DFT results

compound	system	functional	remark	IE from the bulk valence band edge (two-face mean) [eV]
substrate-free Hf0.5Zr0.5O2 film 6 cation layers thick, cut parallel to the (110) plane of the tetragonal P42/nmc crystal	top and bottom each with 2 extra O as peroxide per 26 Å² cell, alternating atomic layers of Hf and Zr, (hkl) in the 3.6 × 3.6 × 5.2 Å setting	r2SCAN+rVV10	the same calculation in HSE06 missed its lab check; it may have no barrier to the lower form; only metastable; the k-mesh can miss a band edge	8.48